Simulation summary

| Formula | Symmetry | Theory | Result |
|---|---|---|---|
| Pd3In2Se2 | R-3m | DFT-r2SCAN | electrons per atom (filled shells, Pd 4d) 9.2; band centre from the Fermi level (filled shells, Pd 4d) -3.31 eV; electrons per atom (filled shells, In 5s) 1.4; band centre from the Fermi level (filled shells, In 5s) -5.12 eV; electrons per atom (filled shells, In 5p) 1.6; band centre from the Fermi level (filled shells, In 5p) -3.67 eV |
| Y2CuSn | No. 38 | DFT-r2SCAN | electrons per atom (filled shells, Sn 5p) 3.4; band centre from the Fermi level (filled shells, Sn 5p) -2.20 eV |